Simulation summary

formula  space group  case  method  result  observed
TaNb2VC3  R3m, #160  -  MACE-MPA-0 (machine-learned potential)  frequency of the lowest Γ-point optical mode (negative values denote imaginary frequencies) 78.00 cm^-1  -
LiSbO2  R-3m, #166  -  MACE-MPA-0 (machine-learned potential)  frequency of the lowest Γ-point optical mode (negative values denote imaginary frequencies) -196.7 cm^-1  -
CuAu-ordered InGaSb2  P-4m2  -0.5% biaxial strain in the (001) plane  PBE+D3(BJ)  frequency of the lowest Γ-point optical mode (negative values denote imaginary frequencies) 37.86 cm^-1  -
ordered Si0.5Ge0.25Sn0.25  P-4m2, #115  -  r2SCAN  frequency of the lowest Γ-point optical mode (negative values denote imaginary frequencies) 86.10 cm^-1  -
TlBi2  P6/mmm, #191  -  PBE  frequency of the lowest Γ-point optical mode (negative values denote imaginary frequencies) 34.43 cm^-1  -
zinc-blende CdTe  F-43m  +1% biaxial strain in the (111) plane  CHGNet 0.3.0+D3(BJ) (machine-learned potential)  frequency of the lowest Γ-point optical mode (negative values denote imaginary frequencies) 110.2 cm^-1  -
hcp thallium metal  -  biaxial ε∥ = -1%, (0001) plane  PET-OMAD-S (machine-learned potential)  frequency of the lowest Γ-point optical mode (negative values denote imaginary frequencies) 25.10 cm^-1  -
aluminium telluride (Al2Te3)  R3, #146  -  PBEsol  frequency of the lowest Γ-point optical mode (negative values denote imaginary frequencies) 33.75 cm^-1  -
Sn2N2S  Immm, #71  -  SevenNet-l3i5 (machine-learned potential)  frequency of the lowest Γ-point optical mode (negative values denote imaginary frequencies) -101.8 cm^-1  -
Cd4S3Te  P3m1  -3.6% biaxial strain in the (0001) plane  Stillinger-Weber (force field)  frequency of the lowest Γ-point optical mode (negative values denote imaginary frequencies) 48.89 cm^-1  -
BiCuSeO  P4/nmm, #129  external pressure of 5 GPa  LDA  frequency of the lowest Γ-point optical mode (negative values denote imaginary frequencies) 64.86 cm^-1  -
K2WTlF6  Fm-3m, #225  -  PET-MAD-S 1.6 (machine-learned potential)  frequency of the lowest Γ-point optical mode (negative values denote imaginary frequencies) -120.3 cm^-1  -
InGaSe2  -  sheet, +1.5% biaxial strain in its plane  PBEsol  frequency of the lowest Γ-point optical mode (negative values denote imaginary frequencies) 44.31 cm^-1  -
MoCrN  P4/nmm  -  MACE-MPA-0 (machine-learned potential)  frequency of the lowest Γ-point optical mode (negative values denote imaginary frequencies) 98.12 cm^-1  -
NiRu  P4/mmm, #123  -  r2SCAN  frequency of the lowest Γ-point optical mode (negative values denote imaginary frequencies) 183.7 cm^-1  -
ordered Sc0.5In0.25Al0.25N  Pmmm, #47  external pressure of 20 GPa  PBEsol  frequency of the lowest Γ-point optical mode (negative values denote imaginary frequencies) 136.1 cm^-1  -
CdCl2-type cadmium(II) bromide  R-3m, #166  -  PBE+D3(BJ)  frequency of the lowest Γ-point optical mode (negative values denote imaginary frequencies) 75.83 cm^-1; mean clamped-ion dielectric constant 4.143; directionally averaged long-wavelength refractive index 2.035; birefringence (ne − no) -0.172  refractive index 2.027 (at 589 nm, middle principal value)
Al5InSb6  P31m, #157  -  LDA  frequency of the lowest Γ-point optical mode (negative values denote imaginary frequencies) 40.86 cm^-1  -
In2ScAlO6  P4/mmm, #123  -  MACE-MPA-0 (machine-learned potential)  frequency of the lowest Γ-point optical mode (negative values denote imaginary frequencies) -275.2 cm^-1  -
alpha-tin(II) selenide  -  -2.4% biaxial strain parallel to (100), zero out-of-plane strain  rev-vdW-DF2  frequency of the lowest Γ-point optical mode (negative values denote imaginary frequencies) 28.52 cm^-1  -
Nb4As2O  P-6m2, #187  -  MACE-MPA-0 (machine-learned potential)  frequency of the lowest Γ-point optical mode (negative values denote imaginary frequencies) -29.61 cm^-1  -
ordered Mg0.5Zn0.5Br2  P2/m, #10  -  PBE+D3(BJ)  frequency of the lowest Γ-point optical mode (negative values denote imaginary frequencies) 69.16 cm^-1; mean clamped-ion dielectric constant 3.893; directionally averaged long-wavelength refractive index 1.973  -
KNaGeF6  F-43m, #216  biaxial ε∥ = -1%, (001) plane  PBEsol  frequency of the lowest Γ-point optical mode (negative values denote imaginary frequencies) -57.23 cm^-1  -
ordered Mg0.5Cd0.5Se0.75Te0.25  P3m1, #156  biaxial ε∥ = +3.6%, (0001) plane  r2SCAN  frequency of the lowest Γ-point optical mode (negative values denote imaginary frequencies) 31.72 cm^-1  -